DFT results

With PBE, we obtain for a (11-20) slab of ordered In0.25Ga0.25Al0.5N (space group #156) (6.5 Å film) an ionization energy of 5.50 eV.
Calculations on a (10-10) slab of wurtzite ZnSe (3.5 Å film) with PBEsol yield an ionization energy of 5.78 eV. In experiments on ZnSe (F-43m), the ionisation energy is 6.82 eV (vacuum-cleaved surface).
With PBEsol, we obtain for a (010) slab of brookite (TiO2) (13.9 Å film) an ionization energy of 7.76 eV. Experimentally, TiO2 (phase not stated) has an ionisation energy of 7.3 eV.
Calculations on a sheet of PbSb2Te4 (space group R-3m) (2 layers) with rev-vdW-DF2 yield an ionization energy of 4.96 eV.
Calculations on a (11-20) slab of PbSnSe2 (space group #166) (8.5 Å film) with revTPSS yield an ionization energy of 4.54 eV.
Calculations on an ultrathin sheet of ordered In0.75Ga0.25S (space group #8) (2 layers) with PBE+D3(BJ) (remark: doubtful) yield an ionization energy of 6.23 eV.
With LDA, we obtain for a (001) slab of MgC2 (space group #139) (16.9 Å film) an ionization energy of 6.96 eV.
Calculations on an ultrathin sheet of SnO (space group #31) (3 layers) with SCAN yield an ionization energy of 5.29 eV. As measured, SnO (P4/nmm) has an ionisation energy of 4.65 eV (film, p-type, measured in air, photoelectron spectroscopy in air).
Calculations on a (11-20)-oriented slab of InGaNAs (about 7 Å thick (on the ordered crystal's own axes), with Sb for the outermost As) with PBE yield an ionization energy of 4.45 eV.
With PBE0@PBE, we obtain for a (110) slab of B2 CsI (9.6 Å film) an ionization energy of 5.98 eV. Experimentally, CsI (Pm-3m) has an ionisation energy of 6.4 eV (photoemission threshold).
Calculations on a (11-20) slab of ordered Hg0.8Zn0.2S (space group #160) (4.2 Å film) with PBE yield an ionization energy of 5.73 eV.
With PBEsol, we obtain for the (11-20) surface of Hg3SSeTe (space group P3m1) (6.7 Å film) an ionization energy of 5.23 eV.